{"compound": "reaction InHI(g) + e⁻ → InI⁺(g) + H(g) + 2e⁻", "method": "ωB97M-V//ωB97X-D3(BJ)", "remark": "not checked against measurements", "0 K thermochemical limit for the reaction [eV]": 9.66}
{"compound": "Si(100)-(2×1):H with one H per dimer atom", "system": "reaction Si-H* + Ru(dmbd)(CO)3 → Si-Ru(CO)3(dmbd·H)* (Ru(dmbd)(CO)3 = tricarbonyl(2,3-dimethylbutadiene)ruthenium), 1.18 nm² cell, gas at 10 Pa", "method": "transition-state theory on optB88-vdW//r²SCAN+rVV10", "remark": "r2SCAN+rVV10 missed its lab check on sticking probabilities; the product can fall back, so it assumes a further step that takes 1 s; the saddle may be that of another motion", "log10 of the net rate per site in s⁻¹ at 150 °C, for this reaction in the absence of competing ones": -10.5, "log10 of the net rate per site in s⁻¹ at 250 °C, for this reaction in the absence of competing ones": -11.1, "log10 of the net rate per site in s⁻¹ at 350 °C, for this reaction in the absence of competing ones": -11.5, "log10 of the net rate per site in s⁻¹ at 450 °C, for this reaction in the absence of competing ones": -11.8}
{"compound": "wurtzite zinc(II) oxide", "system": "Se dopant on an O site (SeO), neutral, averaged over directions", "method": "PBEsol (partly with r²SCAN force constants) + T-matrix and Boltzmann transport", "remark": "the same calculation in r2SCAN missed its lab check", "concentration of defects at which the phonon thermal conductivity at 300 K falls by 10% [cm⁻³]": 1.1e+19, "concentration of defects at which the phonon thermal conductivity at 300 K falls by 50% [cm⁻³]": 2.6e+20}
{"compound": "Si2N2O", "space_group": "Cmc21", "system": "vacancy of N, charge -2, spin 1/2, about C1 symmetry, nucleus: Si with 1 O at 1.72 Å, 2 N at 1.88 to 1.98 Å and 2 Si at 2.36 to 2.37 Å, with the most spin", "method": "DD-PBE0 on HSE06 geometries", "Voronoi atomic spin population ρ [electrons]": 0.281}
{"compound": "cluster of 6 Ag atoms on a MoS₂ monolayer", "system": "lowest form found, unreacted with the surface", "method": "r²SCAN+rVV10", "remark": "this method missed its lab check; the program warned about an electronic state", "E_detach (one atom to an isolated adatom) [eV]": 1.95}
{"compound": "CH3NCO adsorbed on Ru(10-11)", "method": "rev-vdW-DF2", "ΔE_ZPE upon adsorption [eV]": 0, "net charge of the adsorbed species by Bader analysis [e]": -0.68, "ΔΦ (after minus before adsorption) at one adsorbate per 0.93 nm² [eV]": -0.07, "highest harmonic vibrational frequency of the adsorbate [cm-1]": 3045}
{"compound": "Si₀.₅Ge₀.₅(100)-(2×1):H surface (initially one H per dimer atom) with HF added at a coverage of 1.6 nm⁻²", "system": "recoil ejection of SiF2 from the surface, kick along the outward normal to the group SiF2 as a whole, which has 1 Si-Si and 1 Si-Ge bonds to the surface and whose Si lies 1.45 Å below the highest atom, 1.22 nm² cell at 0 K", "method": "r2SCAN", "length of its Si-Si bond to the surface (before the kick) [Å]": 2.34, "r(Si–Ge) of the bond to the substrate prior to the kick [Å]": 2.37, "mean Si-F bond length within the group (before the kick) [Å]": 1.60, "net Bader charge on the group before the kick [e]": -0.08}
{"compound": "bare (100)-oriented germanium surface with asymmetric dimers in a primitive (2×2) pattern", "system": "surface Ge atom (bonded to 2 Ge, and to 2 O of the adsorbate; 0.7 Å below the adsorbate-free surface's top heavy atom; one of 2 alike) beside reacted O2 (split into 2 × O (on Ge)), coverage 0.78 per nm²", "method": "PBEsol ΔSCF on r²SCAN+rVV10 geometries", "remark": "a 3p hole stands in for the 3d one; other products may be lower", "Ge 3d5/2 XPS binding energy referred to the vacuum level of the surface before adsorption and calibrated to a single measured peak [eV]": 34.55, "Ge 3d5/2 binding energy shift relative to the substrate peak [eV]": 0.73}
{"compound": "the reaction SiI2N(C(CH3)(NCH(CH3)2))(CH(CH3)2)* → iPr-amd* + SiI2* on Co/Si-terminated CoSi(100)", "system": "iPr-amd: N,N'-diisopropylacetamidinate", "method": "r²SCAN+rVV10//rev-vdW-DF2", "remark": "the same calculation in rev-vdW-DF2 missed its lab check; the barrier may be too low, as DFT didn't follow the whole path; the slab's lower magnetic state isn't used", "forward activation barrier from the adsorbed reactant [eV]": 0.40}
{"compound": "TiN(100) (clean surface)", "system": "WOCl4 adsorbed, 1.16 nm² cell, gas at 10 Pa", "method": "transition-state theory on rev-vdW-DF2//r²SCAN+rVV10", "remark": "not checked against measurements", "log10(θ) at adsorption-desorption equilibrium for the intact molecule, 250 °C, reactions ignored": 0.0}
{"compound": "reaction MoH2Cp2(g) + 7 SiHCl3(g) → MoSi2(s) + 5 SiCl4(g) + 5 C2H2(g) + 4 H2(g) + HCl(g)", "method": "optB88-vdW//rev-vdW-DF2", "remark": "this method missed its lab check, putting depositions too far uphill", "reaction energy without zero-point or thermal corrections [eV]": 10.18, "reaction free energy at 200 °C with each gas at 1 bar [eV]": 5.09, "reaction free energy at 300 °C with each gas at 1 bar [eV]": 4.16, "reaction free energy at 400 °C with each gas at 1 bar [eV]": 3.21}
{"compound": "AlBrCl₂(a) → AlBrCl(a) + Cl(a) on the Al-terminated (110) face of Al₃Ti", "method": "harmonic transition-state theory on RPBE//rev-vdW-DF2", "log10 of the forward rate constant in s⁻¹ at 200 °C": 10.5, "log10 of the forward rate constant in s⁻¹ at 300 °C": 10.9, "log10 of the forward rate constant in s⁻¹ at 400 °C": 11.2, "log₁₀(k_−1/s⁻¹), reverse step, per site with θ = 1 for each reacting adsorbate, T = 300 °C": 11.2, "log₁₀ of the surface reaction probability per collision from the gas phase at 300 °C": 0.0}